DFT results

At the r2SCAN level, the point defect Bi_Se (site 3 of 5) in ordered Cd0.875Zn0.125Se0.625Te0.375 [P3m1] (sublattice concentration 1/15) shows an energy of substitution of 2.67 eV.

According to GAM, Cr substituting for Mo in CaMo2O4 [Imma] (1 in 8) (remark: doubtful: it includes the strain energy of another functional's geometry) has an energy of substitution of -1.40 eV.

At the PBEsol level, the point defect Ni_Al in sodalite-type tetracalcium trialuminate (sublattice concentration 1/12) shows an energy of substitution of 6.98 eV.

At the HSE06 level, the point defect Mo_Hf in Hf2Zr3CrN6 [P-3m1] (sublattice concentration 1/6) shows an energy of substitution of 2.65 eV.

At the PBEsol level, the point defect Cl_O (next to 2 Ge and 1 Ti) in TiGeO4 [Pmc2_1] (sublattice concentration 1/16) shows an energy of substitution of 3.28 eV.

According to r²SCAN+SOC, Si substituting for C in MgHf2C [R-3m] (1 in 13) (remark: doubtful: it includes the strain energy of another functional's geometry) has an energy of substitution of 2.85 eV.

According to PET-OMat-S (machine-learned potential), the point defect Hf_Ti (site 2 of 2) in Ti2WMoC3 [P1] (sublattice concentration 1/8) has an energy of substitution of 0.10 eV.

According to r²SCAN+rVV10, the point defect Co_Ni (6-fold site) in La7Ni16 [Fmm2] (sublattice concentration 1/32) has an energy of substitution of 0.79 eV.